DFT (r2SCAN) gives hexagonal Al$_{3}$NiCa$_{3}$Si$_{2}$ (space group P-62m) a mean ε2 over 800–2500 nm (interband only, no Drude term) of 20.
DFT (r2SCAN) gives monoclinic TiZr$_{2}$Sc$_{3}$N$_{6}$ (space group C2/m) an elastic stiffness constant C$_{46}$ of 0.3 GPa.
r2SCAN + SOC gives TiGeTe6 (space group C2/m) a VB spin splitting of 0.00 meV, a valence-band spin-splitting coefficient α of 0.00 eV Å, a conduction band spin-splitting energy of 0.00 meV and a spin-splitting coefficient α$_{CB}$ of 0.00 eV Å.
DFT (r2SCAN) gives tetragonal NbTiSc$_{2}$Ge$_{2}$ (space group P-4m2) (remark: metallic, and in good metals electrons carry most of the heat) a κ$_{el}$ at 300 K from the Wiedemann–Franz relation of 12 W m-1 K-1, a B/G of 2.09, a v$_{l}$ of 5.76 km s⁻¹, a transverse elastic wave velocity v$_{t}$ of 3.11 km s⁻¹, an average acoustic velocity of 3.48 km s⁻¹, a Debye temperature (Θ$_{D}$) of 390 K and an amorphous limit of the lattice thermal conductivity of 0.95 W m-1 K-1.
DFT (r2SCAN) gives monoclinic HgLiCsF$_{4}$ (space group P2$_{1}$/m) a ΔH$_{f}$ of -2.42 eV atom⁻¹.
DFT (r2SCAN) gives cubic Zn$_{3}$Ni$_{20}$P$_{6}$ (space group Fm-3m) an ε$_{2}$ at 0.5 eV excluding the intraband (Drude) term of 89, an ε$_{2}$ at 0.75 eV excluding the intraband (Drude) term of 56, an ε$_{2}$ at 1 eV excluding the intraband (Drude) term of 45, an ε$_{2}$ at 1.25 eV excluding the intraband (Drude) term of 32, an ε$_{2}$ at 1.5 eV excluding the intraband (Drude) term of 29 and an ε$_{2}$ at 2 eV excluding the intraband (Drude) term of 15.
DFT (r2SCAN) predicts that orthorhombic ZnAgMg$_{3}$ (space group Cmcm) has an Ag 4d partial density of states at the Fermi level per eV per Ag atom of 0.027 and a Zn 3d partial density of states at the Fermi level per eV per Zn atom of 0.004.
DFT (r2SCAN) predicts that orthorhombic Zn$_{5}$Mn (space group Cmmm) (remark: metallic, and in good metals electrons carry most of the heat) has a B/G of 2.08, a v$_{l}$ of 4.48 km s⁻¹, a transverse elastic wave velocity v$_{t}$ of 2.42 km s⁻¹, an average acoustic velocity of 2.70 km s⁻¹, a Debye temperature (Θ$_{D}$) of 334 K and an amorphous limit of the lattice thermal conductivity of 0.89 W m-1 K-1.
r2SCAN+U gives monoclinic CrAgF$_{4}$ (space group P2$_{1}$/c) a VB effective density of states at 300 K of 8.9e+19 per cm³, a splitting between the top valence band and the next same-spin band of 0.43 eV and a magnitude of the VBM offset between spin channels of 0.24 eV.
DFT (r2SCAN) gives tetragonal Al$_{2}$Pd$_{5}$Ti (space group I4/mmm) a shear modulus μ of 65.7 GPa, a Young's modulus of 176 GPa, a Poisson coefficient of 0.34, a mass density of 9.10 g/cc, a bulk modulus (K) of 182 GPa and an elastic anisotropy index Aᵁ of 2.1.
r2SCAN+rVV10 gives monoclinic C$_{20}$H$_{14}$OS (space group P2$_{1}$/m) a theoretical smallest direct gap of 1.45 eV.
r2SCAN+rVV10 gives cubic OsFr$_{2}$Br$_{6}$ (space group Fm-3m) an electron effective mass m* of 20.00 m0.
r2SCAN+rVV10 gives tetragonal SnSiSe$_{4}$ (space group P-42c) an elastic stiffness constant C$_{11}$ of 48.2 GPa, an elastic stiffness constant C$_{12}$ of 9.3 GPa, an elastic stiffness constant C$_{13}$ of 29.7 GPa, an elastic stiffness constant C$_{33}$ of 42.3 GPa, an elastic stiffness constant C$_{44}$ of 27.5 GPa and an elastic stiffness constant C$_{66}$ of 8.5 GPa.
DFT (r2SCAN) predicts that rhombohedral Ti$_{8}$C$_{3}$ON$_{4}$ (space group R-3m) has an electron occupation of the 3d subshell per titanium atom of 2.6, an occupied Ti 3d band center relative to the Fermi level of -3.88 eV, an electron occupation of the 2p subshell per carbon atom of 3.4, an occupied C 2p band center relative to the Fermi level of -3.86 eV, an electron occupation of the 2p subshell per oxygen atom of 5.0 and an occupied O 2p band center relative to the Fermi level of -6.81 eV.
DFT (r2SCAN) predicts that Ca2RuPt3Ge4 (space group P-4m2) has a bulk modulus B of 128 GPa.
DFT (r2SCAN) gives cubic Re$_{6}$La$_{4}$O$_{19}$ (space group I23) an atomic volume of 12.8 Å³/atom.